DFT results

Crystal & Symmetry & Case & Functional & Remark & Result \\
\hline
Ag2MgMnO4 & P2/m & - & r2SCAN+U & - & mean onsite force constant of the silver atoms 144 N/m; mean onsite force constant of the magnesium atoms 195 N/m; mean onsite force constant of the manganese atoms 417 N/m; mean onsite force constant of the oxygen atoms 221 N/m \\
Hf2ZrNi4Sb4 & I-42m & - & r²SCAN & - & strongest IR peak position 221 cm⁻¹; IR intensity of the most intense mode 809 km/mol; infrared intensity sum 2414 km/mol; highest polar LO phonon frequency 258 cm⁻¹ \\
Ta9NbO25 & I-4 & - & r²SCAN & - & frequency of the strongest Raman-active phonon 102 cm⁻¹; area percentage of the strongest Raman peak 15; scattering efficiency of the most intense Raman band 250 ×10⁻⁹ per cm per sr; spectrally integrated Raman efficiency (all bands) 1700 ×10⁻⁹ per cm per sr; average electronic dielectric constant 4.66 \\
D019 Ti3In & P63/mmc & - & r²SCAN & - & critical temperature for superconductivity with Coulomb parameter μ* = 0.10 0.15 K; critical temperature for superconductivity with Coulomb parameter μ* = 0.16 0.00 K \\
SrAgP & P6_3/mmc & holes & HSE06 with spin–orbit coupling & - & thermoelectric power (TEP) at 900 K with doping of 1e+18 per cubic centimetre 481 uV/K; thermoelectric power (TEP) at 900 K with doping of 1e+19 per cubic centimetre 332 uV/K; thermoelectric power (TEP) at 900 K with doping of 1e+20 per cubic centimetre 154 uV/K \\
In4GeSb2Te & I-42m & - & r2SCAN with spin–orbit coupling & The undoped crystal's own electrons and holes change the coefficient by 10 μV/K or more up to 10¹⁹ per cm³ at 300 K, up to 10¹⁹ at 600 K and up to 10¹⁹ at 900 K, and the second set's often at heavier doping and lower temperature too. Those values, of which some even have their sign reversed, hang on the gap, and on giving electrons and holes the same relaxation time. r2SCAN usually makes a gap too narrow. HSE06 gives these bands a gap of 0.22 eV & intrinsic Seebeck coefficient at 300 K with DOS scattering -42 uV/K; intrinsic Seebeck coefficient at 600 K with DOS scattering -22 uV/K; intrinsic Seebeck coefficient at 900 K with DOS scattering -19 uV/K \\
NbSbO4 & Pna21 & - & r²SCAN & - & highest polar LO phonon frequency 908 cm⁻¹ \\
Sr2ZnMoO6 & Fm-3m & holes & HSE06 with spin–orbit coupling & - & thermoelectric power (TEP) at 900 K with doping of 1e+18 per cubic centimetre 851 uV/K; thermoelectric power (TEP) at 900 K with doping of 1e+19 per cubic centimetre 652 uV/K; thermoelectric power (TEP) at 900 K with doping of 1e+20 per cubic centimetre 454 uV/K; thermoelectric power (TEP) at 900 K with doping of 1e+21 per cubic centimetre 258 uV/K \\